Compound	Symmetry	Method	Magnetic moment [μ_B/atom]
Cu2ZnPbO4	P-3m1	revTPSS	0.10
tetragonal Ba₂CoNbO₆	No. 123	DFT (LDA)	0.31